Relaxed structures from a DFT study of interstitial O in InAl3P4 (P-43m)

They can include metastable forms and reference structures, such as a clean host or a free molecule. Learned potentials proposed many of the starting structures, and made any amorphous part.

A periodic cell (Al18In6OP24), relaxed in r2SCAN with forces of up to 0.70 eV/Å left:
49
Lattice="-5.5794 -5.5794 5.5794 -5.5794 5.5794 5.5794 -5.5794 0 -11.1589" pbc="T T T"
P -6.805 -1.173 -9.381
Al -8.373 0.152 -8.212
P -7.026 1.572 -6.923
In -11.117 -5.512 -5.583
Al -8.399 -2.768 -5.622
In -5.592 0.01 -5.559
Al -8.416 2.838 -5.505
P -7.09 -1.446 -4.167
P -9.687 -4.069 -4.116
P -9.751 1.442 -4.115
Al -5.67 -2.816 -2.863
Al -11.174 -2.769 -2.787
Al -8.393 -0.003 -2.79
Al -2.825 -0.029 -2.79
Al -5.609 2.765 -2.78
Al -11.078 2.784 -2.674
P -4.233 -1.492 -1.562
P -7.069 -4.127 -1.455
P -9.726 -1.448 -1.456
P -12.672 1.452 -1.498
P -7.046 1.423 -1.439
P -9.658 4.142 -1.382
Al -8.406 -2.802 -0.011
In -5.574 -0.053 0.01
In -11.235 -0.021 -0.032
Al -8.389 2.729 0.03
P -7.066 -1.493 1.435
P -9.772 1.408 1.436
P -9.716 -4.125 1.469
P -12.645 -1.439 1.503
P -4.145 1.439 1.465
P -7.102 4.051 1.492
Al -8.419 -0.057 2.746
Al -5.618 -2.828 2.763
Al -13.975 0.022 2.803
Al -5.614 2.758 2.801
P -7.072 -4.148 4.126
P -9.733 -1.491 4.12
P -4.151 -1.454 4.078
P -7.084 1.38 4.07
P -4.16 4.104 4.135
Al -8.65 2.56 5.394
Al -8.398 -2.813 5.582
In -11.285 -0.119 5.55
In -5.621 -0.024 5.565
O -7.93 3.558 6.583
P -7.065 -1.477 7.028
P -9.858 1.308 7.011
Al -8.426 -0.033 8.338

A periodic cell (Al36In12OP48, charge -2), relaxed in r2SCAN:
97
Lattice="5.5794 11.1589 5.5794 5.5794 5.5794 -11.1589 -5.5794 11.1589 -5.5794" pbc="T T T"
P 1.265 18.204 -15.27
Al 0.075 13.976 -13.936
P 1.593 15.345 -12.741
P 4.139 23.797 -12.592
P 4.112 18.214 -12.417
Al 2.807 8.368 -11.164
In 0.021 11.174 -11.164
Al -2.763 13.954 -11.151
Al 2.793 13.974 -11.225
In 0.091 16.693 -11.24
In 5.607 16.727 -11.119
Al 2.775 19.556 -11.084
P 4.128 9.732 -9.733
P 1.489 12.636 -9.732
P 7.021 12.635 -9.711
P -1.412 15.303 -9.737
P 4.121 15.271 -9.704
P 1.439 18.186 -9.682
P 4.147 20.896 -9.683
Al 2.803 5.574 -8.36
Al 0.024 8.355 -8.371
Al 2.792 11.155 -8.394
Al 0.014 13.944 -8.405
Al 5.573 13.948 -8.382
Al 2.792 16.729 -8.374
Al 5.596 19.527 -8.378
Al 2.817 22.335 -8.355
Al 5.517 8.391 -8.349
Al 8.357 11.221 -8.347
P 1.493 9.675 -7.058
P -1.412 12.588 -7.123
P 4.133 12.609 -7.054
P 4.118 7.022 -7.007
P 7.042 9.701 -7.035
P 1.46 15.278 -7.034
P 7.051 15.271 -7.045
P 4.135 18.191 -7.049
P 1.465 20.865 -7.04
P 7.048 20.863 -7.041
P 4.151 23.801 -7.04
In -0.001 5.588 -5.576
Al 2.786 8.346 -5.569
In 0.009 11.161 -5.584
In 5.582 11.154 -5.586
Al 2.817 13.939 -5.587
Al 8.382 13.949 -5.561
In 5.598 16.736 -5.591
In 11.121 16.716 -5.6
In 0.033 16.8 -5.603
Al 2.811 19.529 -5.588
Al -2.513 13.68 -5.262
P -1.41 9.62 -4.165
P 1.544 12.586 -4.157
P 1.479 7.004 -4.102
P 4.137 9.693 -4.131
O -1.483 12.644 -4.09
P 7.042 12.608 -4.119
P 4.148 15.282 -4.138
P 9.706 15.265 -4.106
P -1.451 15.484 -4.119
P 1.501 18.207 -4.114
P 7.055 18.182 -4.135
P 4.155 20.849 -4.145
Al -2.516 11.471 -3.057
Al -0.313 13.681 -3.059
Al 0.063 2.819 -2.761
Al 2.79 5.513 -2.765
Al -2.763 5.573 -2.807
Al 0.006 8.335 -2.799
Al 5.575 8.363 -2.791
Al 2.811 11.151 -2.8
Al 5.588 13.944 -2.79
Al 2.762 16.669 -2.769
Al 0.021 19.527 -2.786
Al 2.818 22.307 -2.811
P 1.386 15.165 -1.567
P -1.427 7.003 -1.451
P 4.109 7.048 -1.476
P 1.457 9.701 -1.464
P 4.131 12.614 -1.462
P 4.121 18.167 -1.492
P 1.478 20.862 -1.453
P 1.588 4.004 -1.388
P 7.04 15.279 -1.449
In 0.089 5.514 -0.055
In 0.052 16.674 -0.07
Al 2.792 8.37 -0.003
In 5.591 11.174 -0.001
Al 2.768 13.981 -0.048
Al 2.811 19.492 -0.005
P 4.142 9.702 1.449
P 4.143 15.263 1.447
P 1.458 18.16 1.433
P 1.492 12.624 1.46
P 7.056 12.611 1.451
Al 2.808 11.162 2.784
P 4.13 12.625 4.098

A periodic cell (Al36In12OP48), relaxed in r2SCAN with forces of up to 0.26 eV/Å left:
97
Lattice="5.5794 11.1589 5.5794 5.5794 5.5794 -11.1589 -5.5794 11.1589 -5.5794" pbc="T T T"
P 1.15 18.475 -15.542
O 1.727 17.456 -14.45
Al 0.027 13.95 -13.933
Al 2.945 16.515 -13.719
P 4.115 23.777 -12.621
P 1.482 15.147 -12.482
In 0.028 16.742 -11.189
Al 2.786 19.499 -11.179
Al 2.81 13.861 -11.065
P 4.002 9.811 -9.746
P -1.456 15.3 -9.722
P 4.143 15.264 -9.68
P 1.464 18.184 -9.704
P 7.028 18.21 -9.706
P 4.102 20.864 -9.73
P 1.408 12.603 -9.65
Al 2.798 5.583 -8.382
Al 5.428 8.521 -8.42
Al -0.025 13.969 -8.363
Al 2.789 16.723 -8.368
Al 8.334 16.737 -8.399
Al 0.004 19.515 -8.373
Al 5.554 19.536 -8.388
Al 2.784 22.311 -8.374
Al 2.728 11.188 -8.329
Al 5.594 13.939 -8.347
P 4.133 7.047 -7.063
P 7.021 9.678 -7.061
P 9.609 18.251 -7.123
P 6.997 20.882 -7.056
P 4.103 23.79 -7.054
P 1.442 9.694 -7.017
P -1.465 12.616 -7.033
P 4.123 12.611 -7.026
P 1.449 15.281 -7.027
P 7.044 15.283 -7.022
P 4.114 18.197 -7.045
P 1.448 20.86 -7.037
Al -2.785 14.025 -5.652
Al 2.783 2.8 -5.585
Al -2.795 8.375 -5.562
Al 2.8 8.361 -5.587
In -0.002 11.168 -5.562
In 5.596 11.152 -5.579
Al 2.794 13.95 -5.576
Al 8.39 13.957 -5.563
In 0.005 16.741 -5.567
In 5.578 16.75 -5.584
Al 2.786 19.53 -5.584
Al 8.318 19.552 -5.602
In 5.558 22.341 -5.585
P 1.477 7.025 -4.142
P -1.403 9.657 -4.112
P 4.134 9.694 -4.129
P 1.47 12.611 -4.118
P 7.042 12.621 -4.123
P -1.449 15.264 -4.12
P 4.125 15.29 -4.13
P 9.742 15.304 -4.126
P 1.46 18.204 -4.118
P 7.035 18.203 -4.123
P 4.116 20.869 -4.131
Al 2.796 5.586 -2.814
Al 0.039 8.331 -2.789
Al 2.797 11.143 -2.791
Al 0.013 13.928 -2.784
Al 5.58 13.953 -2.796
Al -2.789 16.72 -2.789
Al 2.788 16.738 -2.793
Al 0.002 19.531 -2.783
Al 5.572 19.537 -2.795
Al 2.781 22.319 -2.789
P 1.429 4.161 -1.499
P -1.456 7.035 -1.46
P 4.124 7.027 -1.458
P 1.471 9.686 -1.45
P 4.118 12.619 -1.468
P 1.45 15.288 -1.463
P 7.032 15.294 -1.465
P 4.102 18.216 -1.469
P -1.393 12.592 -1.414
P 1.449 20.875 -1.443
In 0.001 5.598 -0.001
Al 2.803 8.36 0.005
In 0.038 11.131 0.033
In 5.576 11.166 -0.006
Al 2.782 13.95 -0.013
In -0.005 16.744 -0.004
In 5.572 16.758 -0.022
P 4.116 15.297 1.428
P 1.468 7.031 1.466
P 4.127 9.707 1.456
P 7.034 12.619 1.454
P 1.456 18.194 1.457
Al 5.563 13.962 2.757
Al 2.788 16.735 2.785
In 5.465 11.193 5.445

A periodic cell (Al36In12OP48, charge +2), relaxed in r2SCAN with forces of up to 0.11 eV/Å left:
97
Lattice="5.5794 11.1589 5.5794 5.5794 5.5794 -11.1589 -5.5794 11.1589 -5.5794" pbc="T T T"
Al 0.054 13.979 -13.949
P 4.077 12.596 -12.607
P 1.493 15.307 -12.605
Al 2.807 8.37 -11.169
In 0.031 16.752 -11.16
Al 2.889 19.545 -11.2
In 0.029 11.171 -11.144
Al 2.781 13.936 -11.142
In 5.471 16.782 -11.074
P 1.657 18.108 -9.773
P 4.142 9.712 -9.721
P 1.471 12.615 -9.666
P 4.146 15.198 -9.65
P -1.436 15.32 -9.712
P 7.032 18.186 -9.702
P 4.173 20.881 -9.715
Al 0.532 19.631 -8.461
Al 2.804 5.568 -8.365
Al 0.026 8.361 -8.372
Al 5.565 8.374 -8.383
Al 2.809 11.129 -8.367
Al -0.025 13.935 -8.383
Al 5.66 13.902 -8.359
Al 5.61 19.536 -8.366
Al 8.355 22.297 -8.377
Al 2.892 16.697 -8.343
Al 2.923 22.37 -8.345
P 7.082 9.673 -7.072
P 1.487 15.249 -7.076
P 4.129 7.041 -7.015
P 1.453 9.708 -7.027
P 4.169 12.535 -6.992
P -1.468 12.62 -7.045
P 7.081 15.274 -7.034
P 4.179 18.183 -7.026
P 7.038 20.863 -7.022
P 4.197 23.836 -7.011
P 1.651 20.953 -6.945
Al 2.806 2.813 -5.583
Al 2.614 8.213 -5.628
In -0.022 11.159 -5.593
In 5.803 11.198 -5.597
Al 2.844 13.917 -5.575
Al -2.809 13.958 -5.623
Al 8.419 13.97 -5.569
In 5.641 16.734 -5.574
Al 2.912 19.537 -5.555
In 0.245 16.544 -5.388
P 1.255 6.974 -4.172
P -1.493 9.719 -4.158
P 1.46 12.609 -4.153
P -4.127 12.643 -4.138
P 7.108 12.643 -4.066
P -1.477 15.282 -4.143
P 4.143 15.289 -4.146
P 9.741 15.299 -4.114
P 7.074 18.198 -4.114
P 1.478 18.262 -4.133
P 4.173 20.879 -4.092
O 5.224 9.604 -4.014
P 3.637 9.255 -3.688
Al 2.749 5.646 -2.926
Al 0.032 2.819 -2.803
Al -0.114 8.363 -2.797
Al -2.797 11.177 -2.815
Al 0.031 13.947 -2.804
Al 5.575 13.949 -2.796
Al 2.805 16.732 -2.807
Al -2.764 16.772 -2.806
Al -0.024 19.555 -2.792
Al 2.79 22.315 -2.797
Al 2.608 11.196 -2.649
P 3.959 7.654 -2.084
P 1.5 4.199 -1.485
P -1.439 12.63 -1.508
P 4.125 12.585 -1.476
P 1.474 15.281 -1.477
P 7.029 15.277 -1.463
P -1.44 18.199 -1.459
P 4.097 18.213 -1.502
P 1.442 20.873 -1.475
P 1.255 9.736 -1.404
Al 2.758 8.506 -0.074
In 5.458 16.663 -0.073
In 0.001 0.021 -0.015
In 0.006 5.599 -0.017
In 5.617 11.184 -0.001
Al 2.78 13.918 -0.01
In 0.042 16.755 -0.014
Al 2.771 19.532 -0.027
P 1.53 7.044 1.386
P 4.138 9.724 1.414
P 7.065 12.638 1.453
P 4.089 15.241 1.453
P 1.479 18.203 1.452
Al 2.812 11.168 2.778
P 4.144 12.641 4.1

A periodic cell (Al36In12OP48, charge -1, atomic moments summing to 0.5 μB), relaxed in r2SCAN with forces of up to 0.27 eV/Å left:
97
Lattice="5.5794 11.1589 5.5794 5.5794 5.5794 -11.1589 -5.5794 11.1589 -5.5794" pbc="T T T"
P 1.258 18.213 -15.262
Al 0.064 13.981 -13.949
P 1.573 15.344 -12.716
P 4.139 23.808 -12.58
P 4.11 18.215 -12.402
Al 2.801 8.378 -11.157
In 0.015 11.183 -11.161
Al 2.806 13.979 -11.211
In 0.084 16.733 -11.224
Al -2.764 13.971 -11.149
In 5.612 16.732 -11.104
Al 2.77 19.576 -11.082
P 4.12 9.738 -9.717
P 1.48 12.643 -9.726
P 7.018 12.643 -9.707
P -1.417 15.317 -9.725
P 4.115 15.278 -9.69
P 1.439 18.202 -9.67
P 4.144 20.903 -9.676
Al 2.797 5.587 -8.351
Al 0.014 8.356 -8.371
Al -2.765 11.16 -8.392
Al 2.784 11.172 -8.379
Al 0.017 13.964 -8.399
Al 5.573 13.957 -8.373
Al 2.788 16.74 -8.363
Al 5.592 19.538 -8.368
Al 2.814 22.348 -8.354
Al 5.52 8.412 -8.337
Al 8.355 11.24 -8.337
P -1.411 12.594 -7.119
P 4.117 7.038 -7.002
P 1.474 9.675 -7.046
P 7.038 9.722 -7.025
P 4.131 12.62 -7.046
P 1.455 15.285 -7.02
P 7.047 15.282 -7.037
P 4.133 18.198 -7.041
P 1.469 20.882 -7.026
P 7.045 20.874 -7.033
P 4.149 23.812 -7.034
In -0.004 5.594 -5.566
Al 2.785 8.362 -5.556
In 0.002 11.184 -5.569
In 5.577 11.171 -5.571
Al 2.817 13.948 -5.578
Al 8.379 13.963 -5.556
In 5.589 16.742 -5.582
In 11.118 16.727 -5.599
In 0.03 16.814 -5.595
Al 2.808 19.535 -5.583
Al -2.508 13.699 -5.262
P 1.477 7.014 -4.098
P -1.434 9.613 -4.136
P 4.134 9.703 -4.119
P 1.541 12.592 -4.144
P 7.041 12.624 -4.113
O -1.476 12.661 -4.098
P 4.139 15.289 -4.124
P 9.701 15.28 -4.099
P -1.454 15.496 -4.106
P 1.493 18.216 -4.104
P 7.052 18.189 -4.13
P 4.151 20.856 -4.141
Al -2.512 11.502 -3.059
Al -0.316 13.691 -3.062
Al 0.061 2.826 -2.755
Al -2.767 5.582 -2.799
Al 0.014 8.34 -2.781
Al 5.577 8.386 -2.776
Al 2.813 11.163 -2.785
Al 5.585 13.956 -2.781
Al 2.754 16.68 -2.763
Al 0.015 19.541 -2.78
Al 2.786 5.536 -2.748
P 1.38 15.166 -1.558
P 4.112 7.063 -1.467
P 1.458 9.709 -1.453
P 4.128 12.63 -1.451
P 4.119 18.171 -1.481
P 1.587 4.005 -1.375
P -1.426 7.009 -1.441
P 7.038 15.29 -1.442
P 1.475 20.875 -1.449
In 0.049 16.681 -0.067
In 0.086 5.521 -0.041
Al 2.794 8.383 0.01
In 5.586 11.188 0.007
Al 2.763 13.99 -0.035
Al 2.801 19.497 -0.009
P 1.454 18.168 1.439
P 4.141 9.717 1.459
P 1.487 12.633 1.471
P 7.058 12.625 1.452
P 4.14 15.272 1.458
Al 2.804 11.173 2.796
P 4.128 12.638 4.107

A periodic cell (Al36In12OP48), relaxed in r2SCAN with forces of up to 0.26 eV/Å left:
97
Lattice="5.5794 11.1589 5.5794 5.5794 5.5794 -11.1589 -5.5794 11.1589 -5.5794" pbc="T T T"
P 1.463 18.208 -15.271
P 1.45 15.279 -12.627
P 4.097 23.757 -12.621
Al 2.807 8.374 -11.152
Al 2.767 13.936 -11.175
In 0.004 16.72 -11.156
Al 2.786 19.525 -11.17
In 5.577 22.328 -11.159
In 5.575 5.604 -11.142
P 1.432 12.532 -9.802
P -1.503 15.256 -9.757
P 4.132 9.715 -9.695
P 4.102 15.276 -9.711
P 1.464 18.188 -9.703
P 4.127 20.852 -9.713
Al -0.206 13.7 -8.556
Al 2.805 5.572 -8.361
Al 0.007 8.378 -8.363
Al 5.579 8.37 -8.364
Al 2.764 11.165 -8.379
Al 5.567 13.948 -8.373
Al 2.894 16.832 -8.366
Al -0.001 19.519 -8.375
Al 5.617 19.54 -8.393
Al 2.781 22.297 -8.383
Al 5.572 25.103 -8.376
O 0.83 14.474 -7.462
P -1.585 12.509 -7.068
P 7.075 20.84 -7.069
P 4.105 23.763 -7.062
P 4.13 7.035 -7.029
P 1.46 9.708 -7.028
P 7.028 9.705 -7.035
P 4.086 12.647 -7.039
P 7.024 15.28 -7.037
P 4.187 18.258 -7.011
P 1.447 20.851 -7.036
P 1.754 15.551 -6.739
In 5.563 22.255 -5.663
In 0.015 5.583 -5.573
Al -2.783 8.381 -5.558
Al 2.793 8.364 -5.577
In 0.002 11.196 -5.609
In 5.561 11.175 -5.602
Al -2.798 13.937 -5.605
Al 8.357 13.941 -5.582
In 5.619 16.761 -5.564
Al 2.791 19.541 -5.568
In 0.017 16.855 -5.483
Al 2.942 13.998 -5.431
P -1.442 15.278 -4.161
P 1.475 7.03 -4.112
P -1.434 9.724 -4.127
P 4.129 9.705 -4.133
P 1.47 12.64 -4.136
P 7.03 12.606 -4.124
P 9.698 15.278 -4.135
P 7.064 18.211 -4.101
P 4.126 20.859 -4.13
P 4.232 15.339 -4.014
P 1.488 18.265 -4.037
Al 2.791 5.545 -2.791
Al -2.771 5.581 -2.801
Al 0.009 8.371 -2.799
Al -2.787 11.154 -2.795
Al 2.783 11.157 -2.805
Al 0.005 13.957 -2.801
Al -2.794 16.714 -2.808
Al -0.032 19.537 -2.752
Al 2.703 22.233 -2.803
Al 5.625 13.941 -2.744
Al 2.806 16.758 -2.744
P 1.44 4.118 -1.457
P -1.453 7.049 -1.471
P 4.122 7.021 -1.465
P 1.458 9.702 -1.464
P -1.46 12.622 -1.474
P 4.113 12.616 -1.472
P 1.452 15.288 -1.453
P 7.05 15.287 -1.445
P 4.136 18.218 -1.432
P 1.407 20.834 -1.414
In -0.006 5.589 -0.004
Al 2.784 8.36 -0.01
In -0.014 11.148 -0.018
In 5.556 11.151 -0.014
Al 2.786 13.943 -0.007
Al 8.341 13.924 -0.025
P 1.457 12.595 1.44
P 7.016 12.593 1.444
P 4.13 15.277 1.442
P 1.456 7.034 1.456
P 4.116 9.691 1.45
P 1.461 18.196 1.462
Al 2.785 11.147 2.786
Al 5.576 13.937 2.781
P 4.115 12.614 4.116

A periodic cell (Al36In12OP48), relaxed in r2SCAN with forces of up to 0.38 eV/Å left:
97
Lattice="5.5794 11.1589 5.5794 5.5794 5.5794 -11.1589 -5.5794 11.1589 -5.5794" pbc="T T T"
Al 0.114 13.978 -13.843
P 4.1 12.626 -12.623
P 1.521 15.338 -12.547
Al 2.79 19.536 -11.154
In 5.559 22.34 -11.155
Al 2.796 13.949 -11.137
In 5.575 16.744 -11.145
In 0.007 16.769 -11.125
P 4.119 9.699 -9.715
P 1.437 12.611 -9.716
P -1.459 15.286 -9.716
P 4.1 15.291 -9.712
P 1.471 18.214 -9.676
P 7.039 18.195 -9.693
P 4.132 20.862 -9.704
P 7.032 23.788 -9.697
Al 5.59 8.398 -8.365
Al 2.763 11.144 -8.386
Al 5.521 13.923 -8.429
Al -0.007 13.95 -8.378
Al 2.794 16.739 -8.353
Al 5.578 19.522 -8.363
Al 2.769 22.31 -8.401
Al 8.361 22.314 -8.375
Al 2.832 5.731 -8.216
P -1.469 12.617 -7.052
P 4.083 12.604 -7.063
P 6.949 15.252 -7.135
P 4.107 23.798 -7.083
P 1.438 9.702 -7.031
P 7.037 9.712 -7.034
P 1.446 15.284 -7.038
P 4.133 18.191 -7.021
P 9.686 18.175 -7.044
P 1.458 20.869 -7.025
P 7.03 20.862 -7.035
P 4.152 7.163 -6.925
Al 8.127 13.741 -5.77
In 5.472 11.082 -5.609
In -5.498 11.248 -5.581
In -0.007 11.178 -5.583
Al 2.782 13.947 -5.587
Al -2.769 13.97 -5.594
In 5.605 16.713 -5.578
In 0.008 16.762 -5.588
Al 2.795 19.528 -5.579
Al 8.365 19.52 -5.582
In 5.552 22.33 -5.61
Al 2.747 8.411 -5.513
O 8.847 14.736 -4.591
P 6.92 12.497 -4.161
P -1.43 15.281 -4.151
P 1.427 7.02 -4.117
P -1.461 9.713 -4.135
P 4.077 9.697 -4.067
P 1.455 12.624 -4.117
P -4.067 12.673 -4.098
P 4.119 15.283 -4.134
P 1.462 18.204 -4.12
P 7.053 18.185 -4.11
P 4.127 20.867 -4.133
P 9.964 15.577 -3.821
Al 2.777 5.569 -2.796
Al -0.017 8.373 -2.792
Al 5.578 8.376 -2.772
Al -2.758 11.178 -2.784
Al 2.777 11.181 -2.76
Al 5.584 13.94 -2.826
Al 0.008 13.963 -2.786
Al -2.793 16.704 -2.836
Al 2.786 16.735 -2.793
Al -0.015 19.531 -2.803
Al 5.575 19.525 -2.799
Al 2.782 22.309 -2.801
P 1.441 4.115 -1.462
P 4.107 7.036 -1.467
P 1.437 9.707 -1.452
P 4.117 12.646 -1.453
P 7.05 15.29 -1.491
P -1.474 18.155 -1.523
P 4.113 18.2 -1.466
P 1.438 20.863 -1.458
P -1.445 12.636 -1.449
P 1.452 15.3 -1.443
In -0.015 5.58 -0.021
Al 2.778 8.366 -0.008
In 5.575 11.174 -0.01
Al 2.781 13.956 0.008
Al 8.367 13.958 -0.019
In 5.57 16.724 -0.021
Al 2.782 19.533 -0.004
P 1.446 7.023 1.438
P 4.123 9.701 1.434
P 7.039 12.621 1.449
P 4.12 15.284 1.455
Al 2.779 11.126 2.775
Al 5.567 13.936 2.782

A periodic cell (Al36In12OP48), relaxed in r2SCAN with forces of up to 0.21 eV/Å left:
97
Lattice="5.5794 11.1589 5.5794 5.5794 5.5794 -11.1589 -5.5794 11.1589 -5.5794" pbc="T T T"
Al 2.794 11.155 -13.929
P 1.174 15.589 -12.881
P 4.111 18.18 -12.622
O 2.031 14.877 -11.743
Al 2.786 8.378 -11.16
In 0.022 11.177 -11.153
Al -2.776 13.961 -11.163
In 5.562 16.714 -11.151
In -0.144 16.893 -11.199
Al 2.789 19.515 -11.159
Al 3.002 13.759 -10.915
P 4.126 9.718 -9.713
P -1.418 15.291 -9.726
P 1.464 18.16 -9.716
P 4.125 20.858 -9.71
P 7.041 23.786 -9.678
P 1.484 12.527 -9.604
P 4.248 15.244 -9.583
Al 5.492 25.129 -8.462
Al 5.568 8.401 -8.379
Al -2.79 11.164 -8.373
Al 0.033 13.949 -8.373
Al 2.803 16.696 -8.373
Al 0.021 19.509 -8.369
Al 5.578 19.525 -8.374
Al 2.803 22.308 -8.358
Al 2.801 11.101 -8.297
Al 5.663 13.916 -8.289
P 4.007 7.154 -7.084
P -1.46 12.637 -7.054
P 4.105 18.199 -7.054
P 1.404 9.709 -6.997
P 7.038 9.698 -7.026
P 4.14 12.6 -7.009
P 1.466 15.275 -7.02
P 7.069 15.295 -7.005
P 1.456 20.861 -7.033
P 7.027 20.863 -7.036
P 4.134 23.786 -7.042
In -0.003 5.601 -5.58
Al -2.793 8.379 -5.565
Al 2.737 8.414 -5.552
In -0.026 11.188 -5.564
In 5.596 11.153 -5.551
Al 2.801 13.94 -5.566
Al 8.368 13.948 -5.581
Al -2.776 13.995 -5.625
In 0.01 16.743 -5.576
In 5.568 16.751 -5.594
Al 2.791 19.529 -5.58
P -4.151 12.707 -4.206
P 9.654 15.333 -4.174
P 1.455 7.044 -4.109
P -1.465 9.71 -4.102
P 4.135 9.694 -4.109
P 1.465 12.61 -4.109
P 7.055 12.618 -4.104
P -1.438 15.274 -4.121
P 4.135 15.286 -4.123
P 1.463 18.199 -4.117
P 7.012 18.216 -4.133
P 4.12 20.877 -4.137
Al -2.815 11.275 -2.914
Al 2.809 5.579 -2.81
Al 0.001 8.372 -2.764
Al 2.796 11.149 -2.779
Al 0.008 13.939 -2.777
Al 5.588 13.954 -2.784
Al -2.766 16.72 -2.776
Al 2.792 16.735 -2.789
Al 8.332 16.762 -2.8
Al 0.005 19.531 -2.787
Al 5.561 19.542 -2.79
P 1.471 4.133 -1.496
P 4.129 7.032 -1.461
P 4.121 12.623 -1.46
P 1.457 15.285 -1.453
P 4.108 18.208 -1.457
P 1.458 20.868 -1.452
P -1.413 6.995 -1.439
P 1.46 9.7 -1.441
P 7.036 15.295 -1.448
P -1.446 18.196 -1.448
In 0.056 5.559 0.007
Al 2.802 8.363 0.006
In 5.584 11.17 -0.003
Al 2.788 13.949 0.001
In 0.016 16.742 0.014
P 1.449 12.614 1.446
P 4.118 15.297 1.444
P 1.494 7.02 1.475
P 4.134 9.708 1.452
P 7.045 12.627 1.451
Al 2.788 11.16 2.777
Al 5.577 13.96 2.77
P 4.108 12.637 4.098
In 5.57 11.184 5.544

A periodic cell (Al18In6OP24, charge +2), relaxed in r2SCAN with forces of up to 0.54 eV/Å left:
49
Lattice="-5.5794 -5.5794 5.5794 -5.5794 5.5794 5.5794 -5.5794 0 -11.1589" pbc="T T T"
Al -8.368 0.014 -8.368
P -7.028 1.462 -7.056
P -9.68 -1.459 -7.025
Al -8.362 2.787 -5.666
In -5.566 0.026 -5.609
Al -8.498 -2.697 -5.371
P -9.604 1.467 -4.199
P -9.775 -4.122 -4.06
P -6.991 -1.42 -4.11
Al -10.916 2.972 -2.982
Al -11.204 -2.767 -2.773
Al -5.548 -2.749 -2.772
Al -8.326 0.047 -2.803
Al -2.801 0.016 -2.795
O -11.909 1.91 -2.01
P -9.682 -1.432 -1.503
P -7.024 1.491 -1.461
P -9.624 4.208 -1.465
P -6.984 -4.073 -1.446
P -4.098 -1.437 -1.445
P -13.055 1.217 -1.205
Al -8.345 -2.765 -0.003
In -5.566 0.017 -0.015
Al -8.341 2.833 -0.027
In -10.99 -0.118 0.136
P -9.699 -4.094 1.43
P -12.687 -1.423 1.428
P -1.465 -1.433 1.442
P -7.022 -1.433 1.453
P -9.681 1.508 1.451
P -4.129 1.461 1.463
P -7.045 4.15 1.456
Al -11.128 -2.776 2.781
Al -5.588 -2.779 2.807
Al -8.362 -0.008 2.791
Al -13.918 0.092 2.815
Al -5.649 2.742 2.763
P -7.067 -4.094 4.116
P -9.707 -1.435 4.117
P -7.067 1.439 4.125
P -4.248 4.046 4.14
In -5.61 -5.544 5.564
Al -8.388 -2.782 5.583
In -11.162 -0.003 5.583
In -5.581 0.036 5.578
Al -8.362 2.789 5.58
P -7.031 -1.439 7.022
P -9.687 1.465 7.072
Al -8.546 -0.208 8.319

A periodic cell (Al18In6OP24, charge +2), relaxed in r2SCAN with forces of up to 0.33 eV/Å left:
49
Lattice="-5.5794 -5.5794 5.5794 -5.5794 5.5794 5.5794 -5.5794 0 -11.1589" pbc="T T T"
P -7.035 1.396 -7.182
P -9.609 -1.519 -7.112
Al -8.307 2.795 -5.802
Al -8.355 -2.89 -5.622
In -5.649 0.069 -5.566
O -9.235 1.57 -4.859
P -9.684 -4.188 -4.189
P -6.953 -1.614 -4.205
P -12.535 -1.461 -4.179
P -12.516 4.028 -4.18
P -4.155 1.366 -4.051
P -9.371 1.298 -3.27
Al -11.136 -2.889 -2.875
Al -5.615 2.785 -2.872
Al -2.773 -0.084 -2.803
Al -8.299 -0.651 -2.613
Al -11.181 2.863 -2.583
P -7.398 1.497 -1.767
P -7.028 -4.186 -1.472
P -4.106 -1.537 -1.499
P -12.604 1.371 -1.476
P -9.727 4.224 -1.385
P -9.798 -1.742 -1.293
In -5.601 -0.116 -0.079
In -11.167 -0.062 -0.001
Al -8.461 2.799 0
Al -8.36 -2.97 0.081
P -4.137 1.405 1.334
P -12.678 -1.505 1.392
P -7.043 -1.514 1.425
P -9.684 1.365 1.43
P -7.033 4.068 1.396
Al -5.547 -2.849 2.741
Al -2.755 -0.074 2.655
Al -5.56 2.75 2.692
Al -8.365 -0.074 2.767
Al -13.953 -0.027 2.762
Al -11.115 2.671 2.772
P -7.012 -4.176 4.071
P -9.727 -1.513 4.085
P -7.009 1.442 4.063
In -5.58 -0.117 5.36
Al -8.336 -2.821 5.501
In -11.143 -0.048 5.55
In -5.541 5.525 5.5
Al -8.342 2.734 5.567
P -9.679 1.411 6.985
Al -8.338 -0.029 8.288
P -9.694 -1.479 9.576

A periodic cell (Al18In6OP24, charge +2), relaxed in r2SCAN with forces of up to 0.62 eV/Å left:
49
Lattice="-5.5794 -5.5794 5.5794 -5.5794 5.5794 5.5794 -5.5794 0 -11.1589" pbc="T T T"
P -6.847 -1.257 -9.183
Al -8.484 0.203 -8.203
P -7.056 1.519 -6.924
Al -8.429 -2.818 -5.614
In -5.63 -0.039 -5.542
Al -8.395 2.832 -5.506
P -9.778 -4.189 -4.051
P -7.122 -1.507 -4.141
P -9.731 1.427 -4.141
Al -11.234 -2.785 -2.765
Al -8.399 -0.025 -2.794
Al -2.835 -0.033 -2.848
Al -5.604 2.762 -2.792
Al -10.965 2.694 -2.608
P -4.213 -1.479 -1.578
P -7.065 -4.135 -1.469
P -9.736 -1.479 -1.489
P -12.662 1.439 -1.486
P -7.059 1.427 -1.47
P -9.649 4.12 -1.338
Al -8.421 -2.828 -0.034
In -5.609 -0.064 -0.045
In -11.165 -0.043 -0.009
Al -8.332 2.742 0.049
P -9.748 -4.139 1.44
P -7.077 -1.504 1.391
P -9.735 1.421 1.432
P -4.158 1.425 1.402
P -12.638 -1.435 1.484
P -7.023 4.121 1.454
Al -5.617 -2.805 2.707
Al -8.411 -0.077 2.718
Al -11.225 2.739 2.728
Al -5.602 2.759 2.743
Al -13.956 -0.043 2.844
P -7.053 1.365 4.001
P -7.099 -4.13 4.074
P -9.724 -1.486 4.1
P -4.169 -1.484 4.089
P -4.113 4.076 4.086
Al -8.494 2.666 5.315
In -11.185 -0.03 5.526
Al -8.406 -2.802 5.556
In -5.647 0.002 5.562
O -7.388 3.782 6.168
P -7.061 -1.492 7
P -9.705 1.456 6.97
Al -8.387 -0.018 8.295
In -11.082 0.089 10.938
